bare β-Ga2O3(010), surface Ga atom (bonded to 5 O; 1.7 Å below the adsorbate-free surface's top heavy atom) beside intact adsorbed HfCl4, coverage 0.73 per nm² by r²SCAN ΔSCF on r²SCAN+rVV10 geometries (remark: its lab check passed, but had no case like this; the surface is metastable, as it has a lower form; its calibration, in a metal, may not carry over; at best metastable, as a reacted form is lower; a bond of the surface opens) => Ga 2p3/2 BE (vs. E_vac of the adsorbate-free surface, one-point calibration to experiment) 1123.50 eV
a-GaZnO (Ga:Zn = 1:5), O atom (bonded to 1 Ga and 3 Zn; 3.20 Å from the defect) at an O vacancy (charge +2; the missing O was bonded to 4 Zn; nearest metals Zn at 2.1 Å, Zn at 2.4 Å, Zn at 2.5 Å, Zn at 2.5 Å and Zn at 3.0 Å) by HSE06 on r²SCAN geometries (remark: such values missed their lab check; a learned potential made the glass) => oxygen-17 quadrupolar coupling C_Q 3.44 MHz
germanium (Ge), Sn_Ge–N_Ge pair, most favourable atomic arrangement for each defect charge by DD-r²SCAN => lowest eigenvalue of the elastic dipole tensor in charge state -1, with the Fermi level at the VBM (positive for lattice expansion) -10.6 eV, middle eigenvalue of the elastic dipole tensor, charge state -1, E_F at the valence band maximum (positive for lattice expansion) -9.6 eV, largest elastic dipole eigenvalue at charge -1, Fermi energy at the valence-band maximum (positive if the lattice expands) 7.6 eV
a shorted capacitor of polar (Pca21) Hf0.5Zr0.5O2 (001) between Hf-ended HfN(111) electrodes, 8 cation planes thick, ordered alloy, rock-salt HfN strained to fit the film, abrupt single-domain model, polarization counted from cubic fluorite by PBEsol on r²SCAN+rVV10 geometries (remark: the same calculation in HSE06 missed its lab check; the electrode is strained by up to 5.3%; the film became distorted at an interface) => n-type Schottky barrier with polarisation pointing towards the interface 0.32 eV
monoclinic ZrO2 (P21/c), F on O's site next to Y on Zr's site, charge +1, spin 1/2, on the O site with 3 Zr at a mean 2.09 Å, about C1 symmetry, nucleus: O with 3 Zr at 2.07 to 2.18 Å, 2.59 Å from the atom with the most spin by hybrid DFT (HSE06) => l = 1 component of the spin population in the atom's PAW sphere 0.102 electrons
H-covered AlN(000-1), reaction Zn(C2H5)2(g) + H* → ZnC2H5* + C2H6(g) (exchange with a surface group; the molecule's C atom bonds to the surface group's H atom, and the rest of the molecule stays on the surface) at a surface N atom, three in four outer atoms covered by H, A = 1.00 nm² by r²SCAN+rVV10 => ZPVE correction to ΔE‡ referenced to the adsorbed reactants -0.11 eV, zero-point correction to E_TS − E(separated reactants) -0.11 eV, ZPE correction to the pre-reaction adsorption energy 0.00 eV, change in zero-point energy from isolated reactants to isolated products 0.00 eV
silicon (Si), In_Si–C_Si pair, charge 0, spin 1/2, about Cs symmetry, nucleus: C with 3 Si at 1.94 to 1.95 Å and 1 In at 2.31 Å, part of the defect, 4.17 Å from the atom with the most spin by hybrid DFT (HSE06) (remark: the cell is far too small for this state) => carbon-13 contact hyperfine coupling -0.83 MHz, dipolar ¹³C hyperfine coupling constant T (A∥ = a_iso + 2T) 1.26 MHz, Voronoi atomic spin population ρ 0.008 electrons, l = 1 component of the spin population in the atom's PAW sphere 0.005 electrons
NbAl3 (I4/mmm), Na migration by the vacancy mechanism, on Al's site, paired with a vacancy of Al by optB86b-vdW on r²SCAN geometries (remark: not checked against measurements) => vacancy–solute binding energy, positive for attraction -0.09 eV